DFT results

[r²SCAN] GeInGaSe4 [I-4m2]: density of states at the Fermi level = 0.268 states/eV per atom
[GGA-PBE] HfTiN2 [Pmmn], on the lattice of HfZrN2 (remark: doubtful): density of states at the Fermi level = 0.419 states/eV per atom
[r²SCAN] CuZn7C2 [P4/mmm] (remark: doubtful): density of states at the Fermi level = 0.317 states/eV per atom
[GGA-PBEsol] rock-salt titanium(III) nitride: density of states at the Fermi level = 0.411 states/eV per atom, Fermi velocity averaged over the Fermi surface = 7.297 10⁵ m/s
[GGA-PBEsol] simple cubic germanium [Pm-3m, cubic]: density of states at the Fermi level = 0.488 states/eV per atom, elastic constant C44 = 10.86 GPa
[vdW-DF-C09] SiTe2 [P-3m1], on the lattice of VTe2: density of states at the Fermi level = 0.442 states/eV per atom, Fermi velocity averaged over the Fermi surface = 7.054 10⁵ m/s
[RPBE] MoW3 [Fm-3m, cubic] (remark: doubtful: the k-mesh, or the interpolation on it, may be too coarse): density of states at the Fermi level = 0.535 states/eV per atom, Fermi velocity averaged over the Fermi surface = 4.828 10⁵ m/s
[GGA-PBEsol] Ta5Nb [P2/m], +1.2% uniaxial strain along [001]: density of states at the Fermi level = 1.264 states/eV per atom, strain energy = 1.446 meV atom⁻¹, uniaxial stress σ (positive in tension) = 2.169 GPa
[GFN1-xTB (tight binding)] Si2GeC [P63mc], +3% biaxial strain in the (0001) plane: density of states at the Fermi level = 0.046 states/eV per atom, strain energy = 19.35 meV atom⁻¹, mean in-plane stress (negative in compression) = 5.919 GPa
[GGA-PBE] Ni2AuSn [Fm-3m, cubic]: density of states at the Fermi level = 0.553 states/eV per atom, Fermi velocity averaged over the Fermi surface = 6.520 10⁵ m/s, arithmetic mean of the Voigt and Reuss shear moduli = 26.10 GPa, Hill Young's modulus E_H = 73.94 GPa, elastic constant C11 = 155.6 GPa, elastic constant C12 = 143.4 GPa
[BLYP] YPb2 [P6/mmm, hexagonal] (remark: doubtful): density of states at the Fermi level = 0.616 states/eV per atom
[r²SCAN] RuSi2 [Fm-3m]: density of states at the Fermi level = 0.792 states/eV per atom, Fermi velocity averaged over the Fermi surface = 5.465 10⁵ m/s
[revPBE] molybdenum mononitride (MoN) [P63/mmc, hexagonal], (0001) biaxial strain, ε = +1%: density of states at the Fermi level = 0.407 states/eV per atom, strain energy = 4.442 meV atom⁻¹, mean in-plane stress (negative in compression) = 6.649 GPa
[GGA-PBE] Ni2PAs [C2/m]: density of states at the Fermi level = 0.434 states/eV per atom
[PBE+D3(BJ)] FeNbSe4 [Cm, monoclinic], (100) biaxial strain, ε = +1%: density of states at the Fermi level = 0.315 states/eV per atom, strain energy = 2.014 meV atom⁻¹, mean in-plane stress (negative in compression) = 1.637 GPa
[GGA-PBE] InGaNAs [P3m1, trigonal], +3.6% uniaxial strain parallel to [1-100]: density of states at the Fermi level = 0.342 states/eV per atom
[revPBE] TiSnS2Se2, sheet, +4.5% biaxial strain in its plane: density of states at the Fermi level = 0.240 states/eV per atom
[r²SCAN] WMoO4 [Cmmm, orthorhombic], -1.5% uniaxial strain parallel to [010]: density of states at the Fermi level = 0.295 states/eV per atom, strain energy = 5.242 meV atom⁻¹, uniaxial stress σ (positive in tension) = -10.07 GPa
[r2SCAN+D3(BJ)-ATM+SOC] ZrTaNbVC4 [R3m]: density of states at the Fermi level = 0.403 states/eV per atom
[DFT-LDA] Ni2Cu2InGa [P-6m2, hexagonal]: density of states at the Fermi level = 0.496 states/eV per atom
[GGA-PBEsol] CoNi2Si6 [Immm, orthorhombic], (001)-plane biaxial strain: +1.5%, cell clamped out of plane: density of states at the Fermi level = 0.157 states/eV per atom, mean in-plane stress (negative in compression) = 5.434 GPa
[PBE+D3(BJ)] iridium(IV) selenide (IrSe2) [P-3m1, trigonal], (0001) biaxial strain, ε = +1.2%: density of states at the Fermi level = 0.643 states/eV per atom, Fermi velocity averaged over the Fermi surface = 4.210 10⁵ m/s, strain energy = 3.497 meV atom⁻¹, mean in-plane stress (negative in compression) = 2.439 GPa
[r2SCAN+SOC] AuSi4 [Ccce]: density of states at the Fermi level = 0.387 states/eV per atom
[DFT-LDA] MnNi3 [Pm-3m] (remark: doubtful): density of states at the Fermi level = 1.526 states/eV per atom